Formula	Case	Method	Remark	Shortest bond from adsorbate Se to surface Ru [Å]
H2Se on the bare ruthenium (0001) surface	adsorbed as the whole molecule, 0.99 per square nanometre	vdW-DF2	at best metastable, as a reacted form is lower in r2SCAN+rVV10	2.65